DFT results

ZrSn2Cl8 (C2/m) was studied in r²SCAN+rVV10, where its V_zz at the Zr nucleus equals -9.16 ×10²¹ V/m², its η of the EFG at Zr equals 0.27, its Zr quadrupolar coupling constant C_Q (absolute value) equals 39.0 MHz, its highest Zr NQR frequency equals 11.5 MHz, its V_zz at the Sn nucleus equals -9.60 ×10²¹ V/m² and its η of the EFG at Sn equals 0.96.
Cs2PS5 (P-1, triclinic) was studied in r²SCAN+rVV10, where its V_zz at the P nucleus equals 4.42 ×10²¹ V/m² and its η of the EFG at P equals 0.29.
Within r²SCAN+rVV10, TaMo4S10 (P1) is found to have a V_zz at the Ta nucleus of -16.9 ×10²¹ V/m², a η of the EFG at Ta of 0.08, a Ta quadrupolar coupling constant C_Q (absolute value) of 1294 MHz and a highest Ta NQR frequency of 277 MHz.
Within r²SCAN, ordered HfFeIrGa0.5Al0.5 (P-4m2, tetragonal) is found to have a V_zz at the Al nucleus of -0.04 ×10²¹ V/m², a η of the EFG at Al of 0.00, an Al quadrupolar coupling constant C_Q (absolute value) of 0.142 MHz and a highest Al NQR frequency of 0.043 MHz.
gadolinium nickelate (R-3c, rhombohedral) was studied in r²SCAN+U, where its V_zz at the Gd nucleus equals 16.8 ×10²¹ V/m², its η of the EFG at Gd equals 0.00, its Gd quadrupolar coupling constant C_Q (absolute value) equals 517 MHz, its highest Gd NQR frequency equals 259 MHz, its V_zz at the Ni nucleus equals -0.68 ×10²¹ V/m² and its η of the EFG at Ni equals 0.00.
Within r²SCAN+U, K2Fe(SO4)2·2H2O (P-1) is found to have a V_zz at the K nucleus of 1.10 ×10²¹ V/m², a η of the EFG at K of 0.76, a K quadrupolar coupling constant C_Q (absolute value) of 1.60 MHz, a highest K NQR frequency of 0.876 MHz, a V_zz at the Fe nucleus of 18.8 ×10²¹ V/m² and a η of the EFG at Fe of 0.13.
NaGaCl2F2 (Cmcm, orthorhombic) was studied in r²SCAN, where its V_zz at the F nucleus equals 11.4 ×10²¹ V/m² and its η of the EFG at F equals 0.16.
Within r²SCAN+rVV10, Ba5Bi5Sb2 (C2/m, monoclinic) is found to have a V_zz at the Sb nucleus of -44.5 ×10²¹ V/m², a η of the EFG at Sb of 0.54, a Sb quadrupolar coupling constant C_Q (absolute value) of 584 MHz and a highest Sb NQR frequency of 167 MHz.
Within r²SCAN+U, CsFePuCl6 (C2) is found to have a V_zz at the Cs nucleus of -5.38 ×10²¹ V/m², a η of the EFG at Cs of 0.11, a Cs quadrupolar coupling constant C_Q (absolute value) of 0.446 MHz, a highest Cs NQR frequency of 0.096 MHz, a V_zz at the Fe nucleus of 19.0 ×10²¹ V/m² and a η of the EFG at Fe of 0.03.
Y2RhBi (P21/m) was studied in r²SCAN+rVV10, where its V_zz at the Rh nucleus equals 12.5 ×10²¹ V/m², its η of the EFG at Rh equals 0.50, its V_zz at the Bi nucleus equals -8.16 ×10²¹ V/m², its η of the EFG at Bi equals 0.39, its Bi quadrupolar coupling constant C_Q (absolute value) equals 83.2 MHz and its highest Bi NQR frequency equals 13.7 MHz.
C16H20MnN6O8 (P-1, triclinic) was studied in r²SCAN+rVV10, where its V_zz at the Mn nucleus equals -4.76 ×10²¹ V/m², its η of the EFG at Mn equals 0.18, its Mn quadrupolar coupling constant C_Q (absolute value) equals 38.0 MHz and its highest Mn NQR frequency equals 11.3 MHz.
CaRhIrSi2 (I-4m2, tetragonal) was studied in r²SCAN, where its V_zz at the Si nucleus equals 0.95 ×10²¹ V/m² and its η of the EFG at Si equals 0.88.
Within r²SCAN, SrMg2ZnIn (I4mm, tetragonal) is found to have a V_zz at the Sr nucleus of 2.79 ×10²¹ V/m², a η of the EFG at Sr of 0.00, a Sr quadrupolar coupling constant C_Q (absolute value) of 20.6 MHz, a highest Sr NQR frequency of 3.43 MHz, a V_zz at the Mg nucleus of -0.38 ×10²¹ V/m² and a η of the EFG at Mg of 0.06.
Sr3InP3 (Cmce, orthorhombic) was studied in r²SCAN+rVV10, where its V_zz at the In nucleus equals -6.08 ×10²¹ V/m², its η of the EFG at In equals 0.67, its In quadrupolar coupling constant C_Q (absolute value) equals 114 MHz and its highest In NQR frequency equals 18.2 MHz.
FeNiPd (C2/m, monoclinic) was studied in r²SCAN, where its V_zz at the Pd nucleus equals -2.44 ×10²¹ V/m², its η of the EFG at Pd equals 0.92, its Pd quadrupolar coupling constant C_Q (absolute value) equals 38.9 MHz and its highest Pd NQR frequency equals 10.4 MHz.
Within r²SCAN, NaBaAlS3 (Pnma) is found to have a V_zz at the Ba nucleus of -6.93 ×10²¹ V/m², a η of the EFG at Ba of 0.98, a Ba quadrupolar coupling constant C_Q (absolute value) of 39.5 MHz and a highest Ba NQR frequency of 22.7 MHz.
Zr2Rh5As (Pbam, orthorhombic) was studied in r²SCAN, where its V_zz at the Zr nucleus equals -3.23 ×10²¹ V/m², its η of the EFG at Zr equals 0.25, its Zr quadrupolar coupling constant C_Q (absolute value) equals 13.8 MHz, its highest Zr NQR frequency equals 4.08 MHz, its V_zz at the As nucleus equals 8.07 ×10²¹ V/m² and its η of the EFG at As equals 0.66.
Within r²SCAN, Sc2CuB6 (Pbam, orthorhombic) is found to have a V_zz at the Cu nucleus of -1.58 ×10²¹ V/m², a η of the EFG at Cu of 0.76, a Cu quadrupolar coupling constant C_Q (absolute value) of 8.41 MHz and a highest Cu NQR frequency of 4.59 MHz.
Within r²SCAN, Y2Cu2Ag (Cmmm, orthorhombic) is found to have a V_zz at the Ag nucleus of -9.42 ×10²¹ V/m² and a η of the EFG at Ag of 0.41.
Hf5Fe4Co (P4/mmm, tetragonal) was studied in r²SCAN, where its V_zz at the Co nucleus equals 1.05 ×10²¹ V/m², its η of the EFG at Co equals 0.14, its Co quadrupolar coupling constant C_Q (absolute value) equals 10.7 MHz and its highest Co NQR frequency equals 2.29 MHz.
Within r²SCAN+rVV10, Cs2TiI2Br4 (I4/mmm) is found to have a V_zz at the Br nucleus of 17.4 ×10²¹ V/m², a η of the EFG at Br of 0.06, a Br quadrupolar coupling constant C_Q (absolute value) of 130 MHz and a highest Br NQR frequency of 65.1 MHz.
ScHfPd2Al4 (Amm2) was studied in r²SCAN, where its V_zz at the Sc nucleus equals -1.85 ×10²¹ V/m², its η of the EFG at Sc equals 0.82, its Sc quadrupolar coupling constant C_Q (absolute value) equals 9.82 MHz, its highest Sc NQR frequency equals 1.95 MHz, its V_zz at the Hf nucleus equals -12.9 ×10²¹ V/m² and its η of the EFG at Hf equals 0.65.
VPd8In2 (C2/m, monoclinic) was studied in r²SCAN, where its V_zz at the V nucleus equals 1.10 ×10²¹ V/m², its η of the EFG at V equals 0.27, its V quadrupolar coupling constant C_Q (absolute value) equals 1.38 MHz, its highest V NQR frequency equals 0.294 MHz, its V_zz at the In nucleus equals -4.47 ×10²¹ V/m² and its η of the EFG at In equals 0.39.
Within r²SCAN+rVV10, Pt3TeS8 (R-3m, rhombohedral) is found to have a V_zz at the Te nucleus of 10.1 ×10²¹ V/m² and a η of the EFG at Te of 0.00.